Formula & Space group & System & Method & Remark & Result \\
\hline
LiAl3(100) surface & I4/mmm & 12.1 Å thick layer & GGA-PBE & - & density of states within about 0.2 eV of the Fermi energy 0.358 states/eV per atom \\
ZrTi2N3(10-10) surface & P-3m1 & 10.6 Å thick layer & r²SCAN & - & density of states within about 0.2 eV of the Fermi energy 0.451 states/eV per atom \\
IrCoNiCu(110) surface & Pmm2 & 6.4 Å thick layer & GGA-PBE & - & density of states within about 0.2 eV of the Fermi energy 1.348 states/eV per atom; highest spin magnetic moment among all atomic sites 1.948 Bohr magnetons \\
FeCo2(11-20) surface & P-6m2 & 6.1 Å thick layer & r²SCAN & - & density of states within about 0.2 eV of the Fermi energy 0.748 states/eV per atom; spin polarisation near the Fermi level -66.04 %; highest spin magnetic moment among all atomic sites 3.066 Bohr magnetons \\
CuTiGe(100) surface & Cmcm & 7.5 Å thick layer & GGA-PBEsol & - & density of states within about 0.2 eV of the Fermi energy 0.777 states/eV per atom \\
beta-Nb2N & P-31m & (10-10) surface, 13.7 Å film & r²SCAN & - & density of states within about 0.2 eV of the Fermi energy 0.576 states/eV per atom \\
CoNiSi2 & Pmm2 & (110) surface, 6.6 Å film & GGA-PBE & - & density of states within about 0.2 eV of the Fermi energy 0.649 states/eV per atom; spin polarisation near the Fermi level -0.85 %; highest spin magnetic moment among all atomic sites 0.063 Bohr magnetons \\
TiGeSi & C2/c & (001) surface, 10.8 Å film & GGA-PBEsol & - & density of states within about 0.2 eV of the Fermi energy 0.659 states/eV per atom \\
Ru & Fm-3m & (001) surface, 16.9 Å film & GGA-PBEsol & - & density of states within about 0.2 eV of the Fermi energy 1.276 states/eV per atom \\
B27 titanium monosilicide(001) surface & - & 12.5 Å thick layer & GGA-PBE & - & density of states within about 0.2 eV of the Fermi energy 0.805 states/eV per atom \\
NbTaMo2 & Fm-3m & - & GGA-PBEsol & - & density of states within about 0.2 eV of the Fermi energy 0.587 states/eV per atom \\
Au & Fm-3m & (001) surface, 6.1 Å film & RPBE & - & density of states within about 0.2 eV of the Fermi energy 0.304 states/eV per atom \\
Nb2V2CN3(010) surface & Cm & 7.6 Å thick layer & revPBE & - & density of states within about 0.2 eV of the Fermi energy 0.447 states/eV per atom \\
FeIrAl2(110) surface & Fm-3m & 8.3 Å thick layer & vdW-DF-cx & - & density of states within about 0.2 eV of the Fermi energy 0.900 states/eV per atom; spin polarisation near the Fermi level -44.46 %; highest spin magnetic moment among all atomic sites 2.143 Bohr magnetons \\
ordered Hf0.5Zr0.5N(11-20) surface & P-6m2 & 6.3 Å thick layer & vdW-DF-cx & - & density of states within about 0.2 eV of the Fermi energy 0.562 states/eV per atom \\
BaNi2As2(001) surface & C2/m & 7.9 Å thick layer & GGA-PBEsol & - & density of states within about 0.2 eV of the Fermi energy 0.549 states/eV per atom \\
L10 AgAu(101) surface & P4/mmm & 9.6 Å thick layer & RPBE & - & density of states within about 0.2 eV of the Fermi energy 0.302 states/eV per atom \\
RuRhAl2 & P4/mmm & (110) surface, 8.4 Å film & PW91 & - & density of states within about 0.2 eV of the Fermi energy 0.609 states/eV per atom \\
Ag2InSn & P21/m & (010) surface, 4.9 Å film & GGA-PBEsol & - & density of states within about 0.2 eV of the Fermi energy 0.393 states/eV per atom \\
NiGaS2Br2 & Pmm2 & nanosheet, 2 ML & r²SCAN & - & density of states within about 0.2 eV of the Fermi energy 0.349 states/eV per atom; spin polarisation near the Fermi level 60.97 %; highest spin magnetic moment among all atomic sites 0.184 Bohr magnetons \\
TiAl4 & R-3m & - & PW91 & - & density of states within about 0.2 eV of the Fermi energy 0.583 states/eV per atom \\
Nb3V & Pmma & (100) surface, 8.0 Å film & GGA-PBE & - & density of states within about 0.2 eV of the Fermi energy 1.093 states/eV per atom \\
molybdenum monophosphide(11-20) surface & P-6m2 & 6.5 Å thick layer & DFT-LDA & - & density of states within about 0.2 eV of the Fermi energy 0.792 states/eV per atom \\
elemental lead & - & (001)-cut slab, ~7 Å thick, outermost Pb replaced by Ge & GGA-PBEsol & doubtful & density of states within about 0.2 eV of the Fermi energy 0.450 states/eV per atom \\
FeNiB(010) surface & Ima2 & 10.0 Å thick layer & GGA-PBEsol & - & density of states within about 0.2 eV of the Fermi energy 0.790 states/eV per atom; spin polarisation near the Fermi level -45.83 %; highest spin magnetic moment among all atomic sites 2.585 Bohr magnetons \\
B2 LiHg(110) surface & - & 6.9 Å thick layer & GGA-PBEsol & - & density of states within about 0.2 eV of the Fermi energy 0.343 states/eV per atom \\
FeB-type manganese monoboride(001) surface & Pnma & 4.1 Å thick layer & DFT-LDA & doubtful & density of states within about 0.2 eV of the Fermi energy 0.479 states/eV per atom; spin polarisation near the Fermi level 39.63 %; highest spin magnetic moment among all atomic sites 2.962 Bohr magnetons \\
FeCoPd(100) surface & I4mm & 4.2 Å thick layer & AM05 & - & density of states within about 0.2 eV of the Fermi energy 1.003 states/eV per atom; spin polarisation near the Fermi level -62.17 %; highest spin magnetic moment among all atomic sites 3.157 Bohr magnetons \\
CoCu2(311) surface & Fm-3m & 8.2 Å thick layer & r²SCAN & - & density of states within about 0.2 eV of the Fermi energy 0.537 states/eV per atom; spin polarisation near the Fermi level -37.94 %; highest spin magnetic moment among all atomic sites 1.966 Bohr magnetons \\
body-centered cubic elemental tantalum(110) surface & - & 7.0 Å thick layer & GGA-PBEsol & - & density of states within about 0.2 eV of the Fermi energy 1.308 states/eV per atom \\
In2CO & P3m1 & - & GGA-PBE & - & density of states within about 0.2 eV of the Fermi energy 0.201 states/eV per atom; Hill shear modulus 32.50 GPa; Hill-averaged Young's modulus 87.61 GPa; single-crystal elastic constant C11 149.8 GPa; single-crystal elastic constant C12 96.85 GPa; single-crystal elastic constant C13 66.63 GPa \\
Ta2VN3(10-11) surface & P-62m & 9.6 Å thick layer & DFT-LDA & - & density of states within about 0.2 eV of the Fermi energy 0.424 states/eV per atom \\